LDA gives rhombohedral Hg1 Pb1 S2 (R-3m, #166) (P = 6 GPa) a frequency of the lowest Γ-point optical mode (negative values denote imaginary frequencies) of 71.45 cm⁻¹.
MACE-MPA-0+D3(BJ) (machine-learned potential) predicts that monoclinic N2 O1 Si1 Ti1 (Cc, #9) (remark: doubtful: it relaxed to a cell whose proportions differ from the given one's by over 8%) has a frequency of the lowest Γ-point optical mode (negative values denote imaginary frequencies) of 115.4 cm⁻¹.
PBE+D3(BJ) gives rhombohedral Au1 In1 Sb2 (R3m, #160) a frequency of the lowest Γ-point optical mode (negative values denote imaginary frequencies) of 20.58 cm⁻¹.
r2SCAN+rVV10 predicts that Sb2Te3 (R-3m) (at 1.5 GPa) has a frequency of the lowest Γ-point optical mode (negative values denote imaginary frequencies) of 51.20 cm⁻¹.